Calculated properties

compound; symmetry; method; net magnetic moment [μB/atom]
Ac6RuI10; P-1; r2SCAN+rVV10; 0.00